r²SCAN gives NaZnHSe in R-3m an electron mass (in the ab plane) of 0.17 m_e and an electron mass (along c) of 0.46 m_e.
r²SCAN+rVV10 gives C16H28N6O18P4Zn2 in P-1, No. 2 an electron mass (at 15° from the normal to the bc plane) of 44 m_e.
r²SCAN gives BaO2 in Cmce an electron mass (along b) of 2.8 m_e, an electron mass (along c) of 3.5 m_e and an electron mass (along a) of 17 m_e.
r²SCAN+rVV10 predicts that InMnLaS3 in P2_1/m, No. 11 has an electron mass (at 12° from the normal to the bc plane) of 1.5 m_e, an electron mass (at 12° from c) of 3.4 m_e and an electron mass (along b) of 3.8 m_e.
r²SCAN+rVV10 predicts that TlI in Cmcm has an electron mass (along c) of 0.25 m_e, an electron mass (along a) of 0.27 m_e and an electron mass (along b) of 0.34 m_e.
r²SCAN gives BaAgF4 in C2/c an electron mass (at 22° from [10−1]) of 12 m_e, an electron mass (along b) of 31 m_e and an electron mass (at 2° from [101]) of 31 m_e.
r²SCAN+rVV10 predicts that ZnAgRbTe2 in Cmme, No. 67 has an electron mass (along a) of 0.35 m_e, an electron mass (along b) of 0.42 m_e and an electron mass (along c) of 0.96 m_e.
r²SCAN+rVV10 predicts that EuN2H14B2 in Pbcn, No. 60 has an electron mass (along a) of 0.55 m_e, an electron mass (along b) of 0.81 m_e and an electron mass (along c) of 0.82 m_e.